| Crystal | Symmetry | Case | Method | Remark | Result |
|---|---|---|---|---|---|
| orthorhombic RuB2 | - | Al_Ru, 1 in 8 | GGA-PBEsol | - | density of states N(E) averaged over approximately EF ± 0.4 eV 0.270 states/eV per atom |
| triclinic As9Se4S2 | No. 2 | - | rev-vdW-DF2 | - | formation energy -0.05 eV per atom |
| tetragonal ZrPd2Zn2(101) surface | No. 127 | 10.6 Å film | BEEF-vdW | - | theoretical E_gap 0.00 eV |
| orthorhombic Pd3Ag4(100) surface | No. 71 | 7.0 Å film | HSE06 hybrid DFT | doubtful: it includes the strain energy of another functional's geometry | surface energy γ 1.16 J/m2 |
| BaSi2 | P6/mmm | (10-11) surface, 17.3 Å film | GGA-PBEsol | - | density of states N(E) averaged over approximately EF ± 0.2 eV 0.405 states/eV per atom |
| tetragonal ordered Mg0.2Cd0.8O | No. 82 | - | SevenNet-l3i5 (machine-learned potential) | - | Voigt–Reuss–Hill shear modulus 23.59 GPa; Young's modulus (Voigt–Reuss–Hill average) 65.63 GPa; elastic stiffness coefficient c11 124.8 GPa; elastic stiffness coefficient c12 82.86 GPa; elastic stiffness coefficient c13 93.04 GPa; elastic stiffness coefficient c33 116.0 GPa |
| tetragonal VPd2Zn | No. 123 | neutral Va_V, 32-atom cell | GGA-PBEsol | - | density of states N(E) averaged over approximately EF ± 0.4 eV 0.703 states/eV per atom |
| monoclinic ordered Sn0.0625Ge0.0625Si0.875 | No. 8 | neutral v_Si (site 13 of 14), 48-atom cell, from the pure elements | PET-OMat-S (machine-learned potential) | - | defect formation enthalpy ΔHf 3.21 eV |